First-principles data

| formula | space group | case | method | surface energy [J/m2] |
|---|---|---|---|---|
| AlZn<sub>11</sub>Y | C2/m, monoclinic | (021)-oriented surface | DFT-r2SCAN | 1.1 |